compound; symmetry; functional; lowest optical phonon at the zone centre (negative if imaginary) [cm⁻¹]
GePtO4; No. 109; SevenNet-l3i5+D3(BJ) (machine-learned potential); -28.99